DFT results

tetragonal Pt5AgP (P4/mmm), (113) surface | r2SCAN+rVV10 | work function 5.42 eV
rhombohedral Ca2Sc2N3 (R-3m), spin-orbit: if heavy | DFT (r2SCAN) | phonon-limited resistivity at 300 K along the best direction 4.08 μΩ cm | ratio of the highest to the lowest resistivity by direction 167.32 | phonon-limited resistivity at 77 K by Ziman's formula in r2SCAN, with any correction for spin-orbit coupling 0.39 μΩ cm | rise of the phonon-limited resistivity with temperature at 300 K in r2SCAN, with any correction for spin-orbit coupling 0.446 % per K | Drude lifetime of the electrons at 300 K in r2SCAN, with any correction for spin-orbit coupling 153.9 fs | plasma energy in r2SCAN, with any correction for spin-orbit coupling 2.28 eV
pyrochlore yttrium pyrogermanate, temperature: 300 | DFT (r2SCAN) | lattice thermal conductivity in its best direction at 300 K by the Boltzmann equation in r2SCAN 7.67 W/(m K) | mean lattice thermal conductivity with one isotope of each element at 300 K by the Boltzmann equation in r2SCAN 7.70 W/(m K) | share of the heat-carrying phonons' scattering that is by four-phonon collisions at 300 K by the Boltzmann equation in r2SCAN 6.8 % | free path beyond which half of the heat is carried at 300 K by the Boltzmann equation in r2SCAN 46.5 nm | lattice thermal conductivity along a at 300 K by the Boltzmann equation in r2SCAN 7.67 W/(m K) | lattice thermal conductivity along b at 300 K by the Boltzmann equation in r2SCAN 7.67 W/(m K)
BaHfF6 (R-3) | DFT (r2SCAN) | bulk modulus 42 GPa